Computed values

TPSS gives Al4Cu3Ni (space group Pmmm) (uniaxial strain ∥ [100]: +3.6%) (remark: doubtful: the k-mesh, or the interpolation on it, may be too coarse) a density of states N(E) averaged over approximately E_F ± 0.2 eV of 0.210 states/eV per atom. WC gives a two-dimensional crystal of TiZrSe2Te2 (remark: doubtful) a density of states N(E) averaged over approximately E_F ± 0.2 eV of 0.291 states/eV per atom. DFT (r2SCAN) predicts that CoSe (space group P63/mmc) (+1.5% uniaxial strain along [0001]) has a density of states N(E) averaged over approximately E_F ± 0.2 eV of 0.793 states/eV per atom. r²SCAN+D3(BJ) gives In2PSb (space group R3m) (8 GPa) a density of states N(E) averaged over approximately E_F ± 0.2 eV of 0.016 states/eV per atom. vdW-DF-cx predicts that Ag3Pd (space group Pnnm) has a density of states N(E) averaged over approximately E_F ± 0.2 eV of 0.354 states/eV per atom. AM05 predicts that PdHfTe2S2 (space group P2/m) has a density of states N(E) averaged over approximately E_F ± 0.2 eV of 0.312 states/eV per atom. LAK gives VHf5C4 (space group P-3m1) a density of states N(E) averaged over approximately E_F ± 0.2 eV of 0.283 states/eV per atom. RPBE predicts that AlIn3N2P2 (space group P3m1) (at the lattice parameters of Ga3AlN2P2) has a density of states N(E) averaged over approximately E_F ± 0.2 eV of 0.075 states/eV per atom. DFT (LDA) predicts that TaSiGe (space group F222) has a density of states N(E) averaged over approximately E_F ± 0.2 eV of 0.279 states/eV per atom. DFT (PBE) predicts that Cd3InPAs2 (space group P-6m2) (on the lattice of Zn3InPAs2) has a density of states N(E) averaged over approximately E_F ± 0.2 eV of 0.342 states/eV per atom. DFT (r2SCAN) predicts that IrPt3Ge2Si2 (space group Pm) has a density of states N(E) averaged over approximately E_F ± 0.2 eV of 0.241 states/eV per atom. DFT (PBE) predicts that alpha-Ti (space group P63/mmc) ((10-10)-plane biaxial strain: -2.4%, cell clamped out of plane) has a density of states N(E) averaged over approximately E_F ± 0.2 eV of 0.991 states/eV per atom and an avg. Fermi velocity v_F of 2.731 10⁵ m/s. DFT (PBE) gives TiAgTl2F6 (space group Fm-3m) a density of states N(E) averaged over approximately E_F ± 0.2 eV of 0.654 states/eV per atom. DFT (LDA) gives MgIn3 (space group P4/mmm) (started as P4/mmm) a density of states N(E) averaged over approximately E_F ± 0.2 eV of 0.416 states/eV per atom, a Hill-averaged shear modulus G_H of 11.61 GPa, a polycrystalline Young's modulus (Hill) of 32.12 GPa, an elastic constant C11 of 67.68 GPa, an elastic constant C12 of 33.66 GPa and an elastic constant C13 of 36.59 GPa. DFT (PBE) predicts that W2Ta (space group I4/mmm) has a density of states N(E) averaged over approximately E_F ± 0.2 eV of 0.380 states/eV per atom and an avg. Fermi velocity v_F of 8.194 10⁵ m/s. DFT (PBE) gives CaCu3Zn2 (space group Cmmm) (-3% biaxial strain in the (010) plane) a density of states N(E) averaged over approximately E_F ± 0.2 eV of 0.446 states/eV per atom and an E_strained − E_unstrained of 14.87 meV/atom. Measurements on unstrained CrAs (MnP type, Pnma) find an ordered moment of 1.67 μB (for Cr, double-helix order). DFT (PBE) gives MnP-type CrAs (-2.4% equibiaxial strain in (100)) a density of states N(E) averaged over approximately E_F ± 0.2 eV of 0.535 states/eV per atom, a spin polarization near the Fermi level of -10.37 % and a maximum spin magnetic moment on a single atom of 2.260 μB. DFT (PBEsol) predicts that B20 NiSi has a density of states N(E) averaged over approximately E_F ± 0.2 eV of 0.331 states/eV per atom. DFT (PBEsol) predicts that MoHfN2 (space group P-6m2) has a density of states N(E) averaged over approximately E_F ± 0.2 eV of 0.283 states/eV per atom and an avg. Fermi velocity v_F of 2.383 10⁵ m/s. optB88-vdW gives Ag (space group Fm-3m) (at 2 GPa) a density of states N(E) averaged over approximately E_F ± 0.2 eV of 0.271 states/eV per atom and an avg. Fermi velocity v_F of 14.17 10⁵ m/s. LDA (VWN) predicts that Hg2PCl (space group P3m1) has a density of states N(E) averaged over approximately E_F ± 0.2 eV of 0.165 states/eV per atom. DFT (PBEsol) gives Ti3WSi2Ge2 (space group Pm) a density of states N(E) averaged over approximately E_F ± 0.2 eV of 0.526 states/eV per atom. DFT (PBEsol) gives Pb4Sb2O (space group I4/mmm) (remark: doubtful) a density of states N(E) averaged over approximately E_F ± 0.2 eV of 0.141 states/eV per atom. DFT (PBE) gives WNb (space group Cmmm) (uniaxial strain ∥ [010]: -0.75%) a density of states N(E) averaged over approximately E_F ± 0.2 eV of 0.655 states/eV per atom, an avg. Fermi velocity v_F of 7.184 10⁵ m/s, an E_strained − E_unstrained of 0.483 meV/atom and a uniaxial normal stress (compression negative) of -1.290 GPa. DFT (PBE) predicts that NbZrHfN3 (space group Imm2) (uniaxial strain ∥ [100]: -2%) has a density of states N(E) averaged over approximately E_F ± 0.2 eV of 0.319 states/eV per atom, an E_strained − E_unstrained of 5.234 meV/atom and a uniaxial normal stress (compression negative) of -7.423 GPa. LDA (VWN) predicts that TiVGe2 (space group Pmmm) (at 4.5 GPa) has a density of states N(E) averaged over approximately E_F ± 0.2 eV of 0.715 states/eV per atom. DFT (PBEsol) gives GaSb (space group R-3m) (remark: doubtful) a density of states N(E) averaged over approximately E_F ± 0.2 eV of 0.042 states/eV per atom. rSCAN predicts that NbV2N3 (space group P-6) (+1.5% equibiaxial strain in (0001)) has a density of states N(E) averaged over approximately E_F ± 0.2 eV of 0.257 states/eV per atom, an E_strained − E_unstrained of 9.023 meV/atom and a mean in-plane normal stress in the tension-positive convention of 9.935 GPa. DFT (r2SCAN) predicts that ZrCo3B2 (space group P6/mmm) (-1% uniaxial strain along [11-20]) has a density of states N(E) averaged over approximately E_F ± 0.2 eV of 0.477 states/eV per atom, an E_strained − E_unstrained of 1.002 meV/atom and a uniaxial normal stress (compression negative) of -3.424 GPa. DFT (PBE) predicts that La2CuIn (space group P4/mmm) has a density of states N(E) averaged over approximately E_F ± 0.2 eV of 1.155 states/eV per atom and an avg. Fermi velocity v_F of 2.556 10⁵ m/s. DFT (PBEsol) gives CrMoW2N4 (space group P-3m1) (uniaxial strain ∥ [0001]: -1%) (remark: doubtful: the average over energy may be far from the value at the Fermi level itself, and can even change the other way) a density of states N(E) averaged over approximately E_F ± 0.2 eV of 0.459 states/eV per atom. rev-vdW-DF2 gives InGaNSb (space group R3m) a density of states N(E) averaged over approximately E_F ± 0.2 eV of 0.220 states/eV per atom.